First-principles data

Crystal, Space group, Functional, Lowest q = 0 optical phonon frequency ν_opt (minus sign if imaginary) [cm⁻¹], Mean electronic dielectric constant ε_∞, Isotropically averaged refractive index n(λ → ∞)
CdZn3S3Se, Cm, DFT-r2SCAN, 51.78, 5.628, 2.372